compound & symmetry & theory & remark & result & measured \\
\hline
CaNi$_{4}$Ge & No. 65 & r2SCAN meta-GGA & - & second-order elastic constant C$_{44}$ 56.2 GPa; second-order elastic constant C$_{55}$ 83.5 GPa; second-order elastic constant C$_{66}$ 57.4 GPa & - \\
ordered Y$_{3}$RhTe$_{1.5}$S$_{0.5}$ & No. 12 & r²SCAN+rVV10 & - & second-order elastic constant C$_{11}$ 116 GPa; second-order elastic constant C$_{12}$ 44.6 GPa; second-order elastic constant C$_{13}$ 51.3 GPa; second-order elastic constant C$_{22}$ 117 GPa; second-order elastic constant C$_{23}$ 51.6 GPa; second-order elastic constant C$_{33}$ 120 GPa & - \\
Ca2HgO2Br2 & C2/m & r2SCAN meta-GGA & - & second-order elastic constant C$_{11}$ 98.7 GPa; second-order elastic constant C$_{12}$ 41.6 GPa; second-order elastic constant C$_{13}$ 34.0 GPa; second-order elastic constant C$_{22}$ 84.7 GPa; second-order elastic constant C$_{23}$ 23.5 GPa; second-order elastic constant C$_{33}$ 66.4 GPa & - \\
CoNi$_{5}$ & No. 65 & r2SCAN meta-GGA & - & second-order elastic constant C$_{11}$ 298 GPa; second-order elastic constant C$_{12}$ 181 GPa; second-order elastic constant C$_{13}$ 172 GPa; second-order elastic constant C$_{22}$ 295 GPa; second-order elastic constant C$_{23}$ 187 GPa; second-order elastic constant C$_{33}$ 292 GPa & - \\
Ba$_{4}$NS & No. 12 & r²SCAN+rVV10 & elastically unstable & second-order elastic constant C$_{46}$ -2.4 GPa & - \\
LuPt & No. 62 & r2SCAN meta-GGA & - & second-order elastic constant C$_{44}$ 51.6 GPa; second-order elastic constant C$_{55}$ 37.6 GPa; second-order elastic constant C$_{66}$ 56.3 GPa & - \\
ferrobustamite (Ca$_{5}$FeSi$_{6}$O$_{18}$) & - & r²SCAN+U & - & second-order elastic constant C$_{24}$ 15.6 GPa; second-order elastic constant C$_{25}$ -4.1 GPa; second-order elastic constant C$_{26}$ 0.6 GPa; second-order elastic constant C$_{34}$ -7.4 GPa; second-order elastic constant C$_{35}$ -3.3 GPa; second-order elastic constant C$_{36}$ -0.7 GPa & - \\
B1 LiBr & - & r2SCAN meta-GGA & - & second-order elastic constant C$_{11}$ 48.1 GPa; second-order elastic constant C$_{12}$ 17.8 GPa; second-order elastic constant C$_{44}$ 21.2 GPa & C11 = 39.29 GPa (B1, single crystal, 298 K, adiabatic), C12 = 18.8 GPa (rock salt, single crystal), C44 = 19.3 GPa (295 K) \\
Nb$_{2}$Ru$_{3}$Si$_{2}$ & No. 160 & r2SCAN meta-GGA & - & second-order elastic constant C$_{11}$ 390 GPa; second-order elastic constant C$_{12}$ 164 GPa; second-order elastic constant C$_{13}$ 165 GPa; second-order elastic constant C$_{33}$ 366 GPa; second-order elastic constant C$_{44}$ 93.6 GPa; second-order elastic constant C$_{14}$ -1.9 GPa & - \\
Ni$_{4}$ZnSb & No. 12 & r2SCAN meta-GGA & - & second-order elastic constant C$_{11}$ 269 GPa; second-order elastic constant C$_{12}$ 152 GPa; second-order elastic constant C$_{13}$ 101 GPa; second-order elastic constant C$_{22}$ 258 GPa; second-order elastic constant C$_{23}$ 142 GPa; second-order elastic constant C$_{33}$ 271 GPa & - \\
La$_{6}$Sn$_{2}$C & No. 225 & r2SCAN meta-GGA & - & second-order elastic constant C$_{11}$ 60.7 GPa; second-order elastic constant C$_{12}$ 33.6 GPa; second-order elastic constant C$_{44}$ 29.1 GPa & - \\
CaPtGeSi & No. 63 & r2SCAN meta-GGA & - & second-order elastic constant C$_{11}$ 135 GPa; second-order elastic constant C$_{12}$ 67.6 GPa; second-order elastic constant C$_{13}$ 54.3 GPa; second-order elastic constant C$_{22}$ 174 GPa; second-order elastic constant C$_{23}$ 96.5 GPa; second-order elastic constant C$_{33}$ 142 GPa & - \\
C14H18O3 & P1 & r²SCAN+rVV10 & - & second-order elastic constant C$_{44}$ 7.9 GPa; second-order elastic constant C$_{55}$ 8.0 GPa; second-order elastic constant C$_{66}$ 6.7 GPa; second-order elastic constant C$_{14}$ 3.2 GPa; second-order elastic constant C$_{15}$ -0.9 GPa; second-order elastic constant C$_{16}$ -2.1 GPa & - \\
Mn$_{2}$TeS$_{6}$ & No. 12 & r²SCAN+rVV10 & - & second-order elastic constant C$_{11}$ 42.8 GPa; second-order elastic constant C$_{12}$ 19.2 GPa; second-order elastic constant C$_{13}$ 39.8 GPa; second-order elastic constant C$_{22}$ 130 GPa; second-order elastic constant C$_{23}$ 17.3 GPa; second-order elastic constant C$_{33}$ 61.0 GPa & - \\
Y$_{2}$NiPtSi$_{4}$ & No. 38 & r2SCAN meta-GGA & - & second-order elastic constant C$_{11}$ 207 GPa; second-order elastic constant C$_{12}$ 70.9 GPa; second-order elastic constant C$_{13}$ 121 GPa; second-order elastic constant C$_{22}$ 190 GPa; second-order elastic constant C$_{23}$ 109 GPa; second-order elastic constant C$_{33}$ 211 GPa & - \\
K(IF$_{5}$)$_{2}$(HF$_{2}$) & No. 140 & r2SCAN meta-GGA & - & second-order elastic constant C$_{11}$ 25.8 GPa; second-order elastic constant C$_{12}$ 14.7 GPa; second-order elastic constant C$_{13}$ 16.8 GPa; second-order elastic constant C$_{33}$ 36.3 GPa; second-order elastic constant C$_{44}$ 8.0 GPa; second-order elastic constant C$_{66}$ 7.2 GPa & - \\
Be2Si2As3P & C2 & r2SCAN meta-GGA & - & second-order elastic constant C$_{46}$ 0.4 GPa & - \\
Cu6TaVSe8 & P-4m2 & r2SCAN meta-GGA & - & second-order elastic constant C$_{11}$ 69.7 GPa; second-order elastic constant C$_{12}$ 28.7 GPa; second-order elastic constant C$_{13}$ 18.2 GPa; second-order elastic constant C$_{33}$ 80.1 GPa; second-order elastic constant C$_{44}$ 20.3 GPa; second-order elastic constant C$_{66}$ 30.8 GPa & - \\
Sc3SiN2 & P63/mmc & r2SCAN meta-GGA & - & second-order elastic constant C$_{11}$ 299 GPa; second-order elastic constant C$_{12}$ 76.6 GPa; second-order elastic constant C$_{13}$ 79.4 GPa; second-order elastic constant C$_{33}$ 313 GPa; second-order elastic constant C$_{44}$ 117 GPa & - \\
Rh$_{4}$IrIn$_{5}$ & No. 123 & r2SCAN meta-GGA & - & second-order elastic constant C$_{11}$ 267 GPa; second-order elastic constant C$_{12}$ 109 GPa; second-order elastic constant C$_{13}$ 157 GPa; second-order elastic constant C$_{33}$ 215 GPa; second-order elastic constant C$_{44}$ 90.2 GPa; second-order elastic constant C$_{66}$ 81.0 GPa & - \\
NaCaLaF6 & P3 & r2SCAN meta-GGA & - & second-order elastic constant C$_{11}$ 123 GPa; second-order elastic constant C$_{12}$ 49.5 GPa; second-order elastic constant C$_{13}$ 56.4 GPa; second-order elastic constant C$_{33}$ 140 GPa; second-order elastic constant C$_{44}$ 44.3 GPa; second-order elastic constant C$_{14}$ -1.5 GPa & - \\
AgPdO(PO$_{4}$) & No. 2 & r2SCAN meta-GGA & - & second-order elastic constant C$_{24}$ 10.4 GPa; second-order elastic constant C$_{25}$ 0.1 GPa; second-order elastic constant C$_{26}$ -23.2 GPa; second-order elastic constant C$_{34}$ -19.2 GPa; second-order elastic constant C$_{35}$ -19.9 GPa; second-order elastic constant C$_{36}$ -11.4 GPa & - \\
CrH16C8O2Br2 & P-1 & r²SCAN+rVV10 & - & second-order elastic constant C$_{44}$ 17.8 GPa; second-order elastic constant C$_{55}$ 6.0 GPa; second-order elastic constant C$_{66}$ 9.1 GPa; second-order elastic constant C$_{14}$ -0.3 GPa; second-order elastic constant C$_{15}$ 0.2 GPa; second-order elastic constant C$_{16}$ -1.1 GPa & - \\
Zr$_{2}$RhPd & No. 38 & r2SCAN meta-GGA & - & second-order elastic constant C$_{11}$ 218 GPa; second-order elastic constant C$_{12}$ 142 GPa; second-order elastic constant C$_{13}$ 153 GPa; second-order elastic constant C$_{22}$ 165 GPa; second-order elastic constant C$_{23}$ 122 GPa; second-order elastic constant C$_{33}$ 225 GPa & - \\
Sr$_{2}$InNbO$_{6}$ & No. 12 & r2SCAN meta-GGA & - & second-order elastic constant C$_{44}$ 53.4 GPa; second-order elastic constant C$_{55}$ 84.0 GPa; second-order elastic constant C$_{66}$ 56.8 GPa; second-order elastic constant C$_{15}$ -1.9 GPa; second-order elastic constant C$_{25}$ -10.4 GPa; second-order elastic constant C$_{35}$ -15.4 GPa & - \\
La$_{3}$RhO$_{6}$ & No. 148 & r2SCAN meta-GGA & - & second-order elastic constant C$_{15}$ 5.5 GPa & - \\
W$_{3}$Al$_{2}$Si$_{4}$ & No. 5 & r2SCAN meta-GGA & - & second-order elastic constant C$_{11}$ 422 GPa; second-order elastic constant C$_{12}$ 96.9 GPa; second-order elastic constant C$_{13}$ 110 GPa; second-order elastic constant C$_{22}$ 399 GPa; second-order elastic constant C$_{23}$ 113 GPa; second-order elastic constant C$_{33}$ 483 GPa & - \\
LiHgNpO5 & C2/c & r2SCAN meta-GGA & - & second-order elastic constant C$_{11}$ 68.9 GPa; second-order elastic constant C$_{12}$ 36.6 GPa; second-order elastic constant C$_{13}$ 44.9 GPa; second-order elastic constant C$_{22}$ 91.8 GPa; second-order elastic constant C$_{23}$ 44.5 GPa; second-order elastic constant C$_{33}$ 106 GPa & - \\
AgMnP$_{2}$O$_{7}$ & No. 14 & r²SCAN+U & - & second-order elastic constant C$_{11}$ 135 GPa; second-order elastic constant C$_{12}$ 56.5 GPa; second-order elastic constant C$_{13}$ 60.9 GPa; second-order elastic constant C$_{22}$ 96.0 GPa; second-order elastic constant C$_{23}$ 53.7 GPa; second-order elastic constant C$_{33}$ 150 GPa & - \\
Gd$_{3}$CCl$_{3}$ & No. 214 & r2SCAN meta-GGA & - & second-order elastic constant C$_{11}$ 126 GPa; second-order elastic constant C$_{12}$ 16.1 GPa; second-order elastic constant C$_{44}$ 25.3 GPa & - \\
La$_{8}$CoPd$_{2}$ & No. 12 & r2SCAN meta-GGA & - & second-order elastic constant C$_{11}$ 46.4 GPa; second-order elastic constant C$_{12}$ 15.9 GPa; second-order elastic constant C$_{13}$ 19.9 GPa; second-order elastic constant C$_{22}$ 63.6 GPa; second-order elastic constant C$_{23}$ 21.9 GPa; second-order elastic constant C$_{33}$ 42.4 GPa & - \\
VS$_{3}$O$_{9}$ & No. 9 & r²SCAN+U & - & second-order elastic constant C$_{46}$ -5.4 GPa & - \\